Simulation summary

compound & symmetry & case & functional & remark & result \\
\hline
AlNbO$_{4}$ & P$\bar{4}$m2 & under 2 GPa & HSE06@PBE & - & calculated smallest valence-to-conduction band gap at the same k-point 4.266 eV \\
WMo3N4 & C2/m & - & DFT-r2SCAN & - & D(E) averaged from about 0.2 eV below to about 0.2 eV above E$_{F}$ 0.417 states/eV per atom \\
GeTi & P6$_{3}$/mmc & - & RPBE & doubtful & mean Fermi speed 2.961 10⁵ m/s \\
Rb2BiCuCl6 & Fm-3m & - & DFT-PBEsol & - & mass per unit volume 3.996 g cm⁻³; avg. NN distance r$_{NN}$ 2.709 angstrom; a 10.29 angstrom; mean bond length between the Bi site and its 6 nearest neighbours 2.703 angstrom \\